| crystal | system | functional | remark | result |
|---|---|---|---|---|
| gaseous ZrMe2 | name: dimethylzirconium | ωB97M-V//ωB97X-D3(BJ) | not checked against measurements; a ground state's spin is unsure | first vertical ionization energy 6.28 eV; first adiabatic ionization energy 6.12 eV; E(neutral) − E(anion) with both at the neutral equilibrium geometry 0.62 eV; AEA 0.72 eV |
| amorphous In-Ga-Zn oxide (In:Ga:Zn = 1:3:2) | In atom (bonded to 5 O; 2.23 Å from the defect) at an O vacancy (charge 0; the missing O was bonded to 2 In and 1 Ga; nearest metals Ga at 1.6 Å, In at 1.7 Å, In at 2.2 Å, Zn at 2.7 Å and Ga at 2.7 Å) | r2SCAN meta-GGA | such values missed their lab check, which had only other elements; a learned potential made the glass; the sign means little, as η is near 1 | ¹¹⁵In nuclear quadrupole coupling constant (C_Q) 204 MHz; asymmetry parameter of the nuclear quadrupole interaction 0.91 |
| non-crystalline In–Ga–Zn oxide with [In]:[Ga]:[Zn] = 3:1:2 | defects: none | HSE06 on r2SCAN geometries | such values missed their lab check, which had only other elements; a learned potential made the glass | mean absolute ¹¹⁵In quadrupolar coupling constant C_Q averaged over 7 quenched samples 218 MHz; average absolute indium-115 quadrupole coupling constant C_Q (smallest of 7 quenched samples) 204 MHz; average magnitude of the ¹¹⁵In quadrupole coupling constant C_Q, highest of 7 melt-quenched structures 232 MHz; scatter (1σ) of the mean size of the quadrupole coupling C_Q of ¹¹⁵In (over 7 quenched samples) 12 MHz |
| gaseous GaMe(NH3) | name: ammine(methyl)gallium | ωB97M-V without VV10//ωB97X-D3(BJ) | - | dipole moment 3.64 D |
| amorphous SiO2 slab bearing 4.1 OH per square nanometer of surface | band of the symmetric C-H stretch of CH3 bonded to C (2 modes per cell) at the reacting site after the step O-H* + Hf(NEtMe)4 → O-Hf(NEtMe)3* + HNEtMe, computational cell 1.5 nm² in area | r2SCAN+rVV10 | such values missed their lab check in r2SCAN+rVV10; one small patch, and a learned potential made the glass; the product may have lower forms | intensity-weighted average harmonic wavenumber 3025 cm⁻¹; anharmonicity-corrected wavenumber (Morse model) 2897 cm⁻¹; harmonic wavenumber ν̃ of the deuterated analogue (D instead of H) 2173 cm⁻¹ |
| baddeleyite-type hafnium oxide | interstitial As | r2SCAN meta-GGA | - | shortest As–O separation, defect charge +5 1.76 Å; shortest As–O separation, defect charge +3 1.75 Å; shortest As–O separation, defect charge -1 1.93 Å; shortest As–Hf separation, defect charge -3 2.47 Å |
| splitting of chemisorbed SiF3I into adsorbed SiF3 and an iodine adatom on Si-terminated NbSi2(10-12) | - | harmonic transition-state theory on r2SCAN+rVV10//rev-vdW-DF2 | the same calculation in rev-vdW-DF2 missed its lab check on barriers | log10 of the forward rate constant in s⁻¹ at 200 °C 10.5; log10 of the forward rate constant in s⁻¹ at 300 °C 10.8; log10 of the forward rate constant in s⁻¹ at 400 °C 11.0; log10 of the backward rate constant in site⁻¹ s⁻¹ at 300 °C and unit coverages -1.1; log₁₀ of the surface reaction probability per collision from the gas phase at 300 °C -2.5 |
| O-site N dopant in a-InGaZnO4 | at an O site with original bond lengths of 1.84 and 1.88 Å (Ga–O) and 2.03 Å (Zn–O) | HISS | a learned potential made the glass; not checked against measurements, and a related check on crystals missed; one site in one model | reaction energy for filling the oxygen vacancy with ½N2 (charge state 0 → -1, Fermi level at the CBM, negative if favorable) -0.37 eV; reaction energy for filling the oxygen vacancy with ½N2 (charge state +2 → -1, Fermi level at the CBM, negative if favorable) -1.22 eV |
| F on O's site in a stack of amorphous SiO2 between TiN(001) electrodes with 1.7 more O per nm² | 2.0 Å from the electrode's outer plane at interface 1, at a site bonded to 2 Si + 1 Ti, 8.6×10¹³ per cm² | HSE06 hybrid DFT | one site in one model; not checked against measurements | formation energy with E_F at the electrode Fermi level, relative to F2 and O2 molecules 0.78 eV |
| O-covered Mo(110) (0.50 ML, threefold sites, 2×1) | surface Mo atom (bonded to O and 10 Mo, and to C of the adsorbate; 1.2 Å below the adsorbate-free surface's top heavy atom) beside intact adsorbed 3-hexyne, adsorbed at an areal density of 0.89/nm² | r2SCAN on r2SCAN+rVV10 geometries | a bond of the surface opens | ground-state Bader charge of Mo 0.56 e; Bader charge on core-ionised Mo, counting the hole's positive charge 0.08 e |
| Al(dmap)(CH3)2 adsorbed on Al-terminated θ-CuAl2(001) | dmap: 1-dimethylamino-2-propoxide | rev-vdW-DF2 | - | ΔE_ZPE,ads 0.02 eV; Bader charge on the adsorbate (net) -0.60 e; Δφ on adsorption at 1.83 nm² per adsorbate -0.69 eV; highest harmonic vibrational frequency of the adsorbate 3057 cm⁻¹ |
| amorphous Al2O3 surface bearing 7.2 OH groups per nm² | Mo(CO)6 adsorbed on a full inhibitor layer of (dimethylamino)trimethylsilane (bound by SiMe3(NMe2) + H* → SiC3H9* + C2H7N; 2.7 per nm²), surface cell area 1.11 nm², p = 10 Pa | transition-state theory on r2SCAN+rVV10 | not checked against measurements; one patch of a glass that a learned potential made; the slab has a lower form; with estimated vibrations | log10 of the fractional coverage of physisorbed or chemisorbed intact molecules in equilibrium with the gas at 250 °C, not counting reactions -7.3 |